We ran r2SCAN on ErPdZn in P-62m, hexagonal and found that its EFG tensor eigenvalue Vzz for Zn is 1.05 ×10²¹ V/m², its Zn quadrupolar asymmetry parameter ηQ is 0.95, its absolute value of the nuclear quadrupole coupling constant of zinc is 3.08 MHz and its highest pure quadrupole resonance frequency of zinc is 0.822 MHz.
When Sc3AuC in I4/mcm is calculated with r2SCAN, the N_3d(EF) of Sc in states/(eV·Sc atom) is 1.04, the N_5d(EF) of Au in states/(eV·Au atom) is 0.067 and the N_2p(EF) of C in states/(eV·C atom) is 0.12.
When MgRu2O6 in P321 is calculated with r2SCAN, the incompressibility is 219 GPa.
When SrCuCmSe3 in Cmcm, orthorhombic is calculated with r2SCAN+rVV10, the conduction-band effective mass is 0.73 m₀.
We ran r2SCAN shifted to the HSE06 gap on B4O12Sc3Y in P-1, triclinic and found that its lowest photon energy with direct absorption coefficient α_dir ≥ 1 μm⁻¹ is 6.38 eV, its calculated onset energy in excess of the band gap Eg is 0.13 eV, its lowest photon energy with direct absorption coefficient α_dir ≥ 10 μm⁻¹ is 6.86 eV, its direct-transition absorption coefficient α(589 nm) is 0.00 per μm and its ideal PCE at 0.5 μm absorber thickness (direct transitions only) is 0.0 %.
We ran r2SCAN on SrPtO3 in P63mc and found that its effective mass of holes in the a–b plane is 4.3 m₀ and its effective hole mass along the crystallographic c axis is 1.2 m₀.
We ran r2SCAN on Rb2K3AtO6 in C2/m and found that its conduction-band effective mass is 0.80 m₀.
We ran r2SCAN+U on F4NaV in P21/c, monoclinic and found that its average Bader volume of Na is 8.4 Å^3, its average Bader volume of V is 7.8 Å^3 and its average Bader volume of F is 15.1 Å^3.
We ran r2SCAN on MgTaCo2 in P4/mmm and found that its ⟨ε2^inter⟩ (800–2500 nm) is 20.
When Bi5LaO9 in Cm, monoclinic is calculated with r2SCAN+rVV10, the effective hole mass parallel to b is 1.3 m₀.
When CoNaO4P in P21/c, monoclinic is calculated with r2SCAN+U, the closest P–O contact distance is 1.53 Å, the closest Co–O contact distance is 1.95 Å and the closest Na–O contact distance is 2.29 Å.
When Ag3Pd3Pt2 in Immm, orthorhombic is calculated with r2SCAN, the average volume per atom is 15.8 Å³/atom.